DFT results

Compound; System; Theory; Remark; Result
AgInS2(101) [I-42d]/MgGeAs2(101) [I-42d] interface, coincidence cell 2; -; r2SCAN+rVV10; -; "work of separation 0.97 J/m²; shortest distance across 2.40 Å; interface dipole 0.97 eV"
K(110)–ThO2(111) (fluorite structure) interface; -; r2SCAN+rVV10; this method failed a lab check: a work of adhesion's change between two substrates; "work of separation 0.24 J/m²; work of adhesion (at most twice the metal's surface energy) 0.24 J/m²; contact angle 34 degrees"
Ta2O5(100) [C2/c]/GdAlO3(001) [Pnma] heterostructure; -; r2SCAN+rVV10 with HSE06 band edges; 4f levels left out; "valence offset (film less substrate) -0.31 eV; conduction offset (film less substrate) -2.46 eV"
β-Al1.25In0.25Ga0.5O3–β-AlGaO3 heterointerface on β-Al1.25In0.25Ga0.5O3(−201); -; a dielectric-dependent hybrid with spin–orbit coupling; this method failed a lab check: barrier for holes; hole barrier from the first layer into the second 0.127 eV
Pm-3m YPd3(111) on Fm-3m Na2O(111); -; r2SCAN+rVV10 with HSE06 band edges; this method failed a lab check: a barrier's change between two metals on one substrate; "electron barrier 1.44 eV; hole barrier 2.15 eV"
La in place of Ni at the interface of NiSi2(001) on Si(001); 1.69×10¹⁴ per cm²; r²SCAN; "another sort of site lies lower; a lone dopant may differ; an idealized interface; this method failed its lab check"; "energy relative to the main interface site (as an interstitial, in the interface) -0.74 eV; energy relative to the main interface site (in place of Ni, in the interface) 0.00 eV; energy relative to the main interface site (in place of Ni, in the interior of NiSi2) 3.32 eV; energy relative to the main interface site (in place of Si, in the interior of NiSi2) 2.74 eV"
NiSi(111) [Pnma]/YCo5(10-10) [P6/mmm] interface; -; r2SCAN+rVV10; -; "work of separation 3.95 J/m²; shortest distance across 2.34 Å; contact potential 0.00 eV"
AlSb(110) [F-43m]/AgAlTe2(110) [I-42d] interface; -; r2SCAN+rVV10; -; "work of separation 1.13 J/m²; shortest distance across 2.64 Å; interface dipole 0.06 eV"
Sb(01-12)/1L-arsenene; -; r2SCAN+rVV10 with HSE06 band edges; this method failed a lab check: a barrier's change between two contacts, against spectra; "electron barrier 0.699 eV; hole barrier 1.405 eV"
GaAs–In0.25Ga0.75As0.375P0.625 heterointerface on GaAs(001); -; HSE06 with spin–orbit coupling; -; "electron barrier from the first layer into the second 0.106 eV; hole barrier from the first layer into the second 0.224 eV; theoretical first layer's gap 1.304 eV; theoretical second layer's gap 1.634 eV"
Ta/CdS(000-1); -; r2SCAN with HSE06 band edges; "this method failed a lab check: a barrier's change between two contacts on one III–V crystal; this method failed a lab check: a barrier's change between two nitrides or other such compounds on Si or Ge"; "electron barrier 0.03 eV; hole barrier 2.13 eV"
Fm-3m CeO2(110) on Pnma LaGaO3(001); -; r2SCAN+rVV10 with HSE06 band edges; -; "valence offset (film less substrate) -0.19 eV; conduction offset (film less substrate) -2.22 eV"
a-Dy0.8Mg0.2O1.4 in contact with InP; -; r²SCAN; "a learned potential made the glass; this method failed its lab check"; "insulator density 7.581 g/cm³; insulator's optical permittivity 3.740"
P63/mmc Cr2AlC(0001) on Pca21 HfO2(210); -; r2SCAN+rVV10; -; "shortest distance across 2.05 Å; interface dipole 1.26 eV"
Mo2B/GaN(000-1); -; r²SCAN; -; interface energy 2.13 J/m²
PrH2(111) [Fm-3m]/Y2C(0001) [R-3m] interface; -; r2SCAN+rVV10; -; "work of separation 1.22 J/m²; shortest distance across 2.42 Å; contact potential -1.29 eV"
ZrCu5/diamond(111); -; r²SCAN; -; interface energy 2.93 J/m²
WTeS/HfSeS bilayer; -; r2SCAN+rVV10 with HSE06 band edges; -; electron barrier from the lower sheet into the upper 0.341 eV
oxygen interstitial at the WSi2(110)/Si(111) interface; 1.95×10¹⁴ per cm²; HSE06; "another sort of site lies lower; the contact is strongly strained; an idealized interface; the same calculation in r2SCAN failed its lab check"; "energy relative to the main interface site (as an interstitial, in the interior of Si) 0.72 eV; energy relative to the main interface site (in place of Si, in the second atomic layer of Si) -0.40 eV; energy relative to the main interface site (as an interstitial, in the interface) 0.00 eV; energy relative to the main interface site (as an interstitial, in the interior of WSi2) 5.17 eV"
TiSe(10-10) [P63/mmc]/BaF2(110) [Fm-3m] interface; -; r2SCAN+rVV10; -; "shortest distance across 3.22 Å; interface dipole 0.18 eV"
P4/nmm TaMoN(001) on P63mc CdSe(10-10); -; r2SCAN+rVV10 with HSE06 band edges; this method failed a lab check: a barrier's change between two metals on one substrate; "electron barrier -0.11 eV; hole barrier 1.57 eV"
Au(001)–HfSiO4(101) (zircon structure) interface; -; r2SCAN+rVV10; this method failed a lab check: a work of adhesion's change between two substrates; "work of separation 0.95 J/m²; work of adhesion (at most twice the metal's surface energy) 0.95 J/m²; contact angle 109 degrees"
Fd-3m Ag2MoO4(110) on Pa-3 ZnSe2(110); -; r2SCAN+rVV10 with HSE06 band edges; -; "valence offset (film less substrate) -1.45 eV; conduction offset (film less substrate) 0.39 eV"
GaOs/a-Al2O3 gate stack; -; r²SCAN; "a learned potential made the glass; this method failed a lab check: effective work function on HfO₂"; effective work function 4.063 eV